Computed values

| formula | space group | system | functional | result | measured |
|---|---|---|---|---|---|
| Ge4S3Se | C2/m | - | r2SCAN | ρ_calc 4.783 g/cm^3; ⟨dNN⟩ 2.710 angstrom; unit-cell parameter a 12.78 angstrom; unit-cell parameter b 3.854 angstrom; unit cell dimension c 6.669 angstrom; lattice angle β of the conventional cell 99.97 ° | - |
| Nb4CN3 | P3m1 | P3m1-type order, 12% pairs of dissimilar atoms | r2SCAN | ρ_calc 7.987 g/cm^3; ⟨dNN⟩ 2.195 angstrom; unit-cell parameter a 3.117 angstrom; unit cell dimension c 21.04 angstrom | - |
| TaSi3C4 | Cm | - | r2SCAN | ρ_calc 6.004 g/cm^3; ⟨dNN⟩ 1.788 angstrom; unit-cell parameter a 9.477 angstrom; unit-cell parameter b 2.757 angstrom; unit cell dimension c 6.933 angstrom; lattice angle β of the conventional cell 107.0 ° | - |
| tetragonal perovskite sodium tantalum oxide | - | - | PBE | ρ_calc 6.819 g/cm^3; ⟨dNN⟩ 2.106 angstrom; unit-cell parameter a 5.548 angstrom; unit cell dimension c 3.987 angstrom; average of the 8 shortest interatomic distances from the Na site 2.664 angstrom | a = 5.508, c = 3.882 Å (tetragonal perovskite, powder, sol-gel, 50 nm crystallites, X-ray diffraction); NaTaO3 (Pnma): density 7.127 g/cm³ (single crystal) |